DFT results

PBEsol on HSE06 geometries run on 4H-SiC (P63mc), Sc on Si's site next to vanadium (V, which isn't a vacancy) on Si's site, 4H polytype, charge -1, spin 1/2, on the quasi-cubic site of Si and the quasi-cubic site of Si, about C1 symmetry, nucleus: V with 4 C at 1.88 to 2.00 Å, part of the defect and with the most spin (remark: not checked against measurements) finished: quadrupole coupling eQVzz/h of ⁵¹V = -3.53 MHz